Calculated properties

[PET-MAD-S 1.6 (machine-learned potential)] Sr2Rh4AgSn3 in P-4m2, neutral Sn vacancy (4-fold site), 30-atom cell, from the pure elements: defect formation enthalpy ΔHf = 2.9 eV
[r2SCAN+rVV10] Fe2 Ir1 Rh6 in C2/m (remark: doubtful: it includes the strain energy of another functional's geometry): ΔEf = 0.0 eV per atom
[PBEsol] tetragonal GeO2, Au_Ge center, 1 in 16: calculated highest occupied to lowest unoccupied eigenvalue gap = 0.320 eV
[r2SCAN+SOC] La2 Se5 Sn1 in Pbam, (100) facet, 4.0 Å film: conduction band minimum below the vacuum level = 5.0 eV